DFT (r2SCAN) gives tetragonal SrTiNiAs2(1 0 0) surface (I-4m2) (thickness t = 5.9 Å) a γ_surf of 1.34 J/m². DFT (r2SCAN) gives a substitutional iodine impurity at the bromine site in tetragonal ytterbium oxybromide (P4/nmm) (substitution level 1/8) (remark: doubtful: it includes the strain energy of another functional's geometry) an energy of substitution of 0.60 eV. revTPSS predicts that monoclinic Cs2SrSn2Se4 (C2/m) (remark: doubtful: it includes the strain energy of another functional's geometry) has a formation energy from the elements of -1.17 eV per atom. DFT (PBEsol) predicts that the neutral hydrogen vacancy in orthorhombic HC2N3 (Cmc2_1) (calculated in a cell of 48 atoms) has a net μ_spin per cell of 1 μB and a max. atomic spin moment ms of 0.389 μB. DFT (r2SCAN) gives Te substituting for P (site 6 of 6) in InGa2P3 (Pm) (1 in 12) a theoretical largest energy gap near the Fermi level of 1.254 eV and a theoretical highest occupied to lowest unoccupied eigenvalue gap of 0.000 eV. DFT (r2SCAN) predicts that orthorhombic YGeBi(0 0 1) surface (Cmcm) (thickness t = 8.3 Å) has an electronic DOS in a window of about ±0.2 eV centered on the Fermi energy of 0.396 states/eV per atom. hybrid DFT (HSE06) gives orthorhombic K2MgH3F(0 1 0) surface (Immm) (thickness t = 10.1 Å) a γ_surf of 0.38 J/m². MACE-MPA-0 (machine-learned potential) predicts that a substitutional hafnium impurity at the niobium site in 2H-niobium diselenide (substitution level 1/8) (remark: doubtful: it includes the strain energy of another functional's geometry) has an energy of substitution of -0.87 eV. hybrid DFT (HSE06) gives a neutral N vacancy in Hf5TaC4N2 (P-3m1) (36-atom cell) an electronic DOS in a window of about ±0.4 eV centered on the Fermi energy of 0.150 states/eV per atom. DFT (LDA) gives a substitutional sulfur impurity at the oxygen site (next to 1 Ga and 3 Sn) in monoclinic CuSn2GaO4 (C2/m) (substitution level 1/16) (remark: doubtful: it includes the strain energy of another functional's geometry) an energy of substitution of 3.87 eV. optB88-vdW gives a substitutional nickel impurity at the iron site in tetragonal ScFeAl5 (P4/mmm) (substitution level 1/4) an electronic DOS in a window of about ±0.4 eV centered on the Fermi energy of 0.387 states/eV per atom. hybrid DFT (HSE06) predicts that rhombohedral MnPt3Sb8(0001) surface (R-3) (thickness t = 3.7 Å) (remark: not the ground state) has a DOS spin polarization near EF of -10.73 % and a max. atomic spin moment ms of 3.966 μB. DFT (LDA) gives cubic ordered Hf0.5Zr0.5Ir2 (F-43m) a theoretical bandgap of 0.00 eV. r²SCAN+rVV10 predicts that the neutral gold vacancy (12-fold site) in tetragonal CaAu6Ge2 (P4/mmm) (36-atom simulation cell, with respect to the elemental phases) (remark: doubtful) has an E_form of 0.40 eV. r²SCAN-L gives a substitutional mercury impurity at the gallium site in tetragonal Zr4GaSb (P4/mcc) (substitution level 1/4) an electronic DOS in a window of about ±0.4 eV centered on the Fermi energy of 0.742 states/eV per atom. hybrid DFT (HSE06) predicts that antifluorite lithia(3 1 1) surface (thickness t = 5.5 Å) has a γ_surf of 1.48 J/m².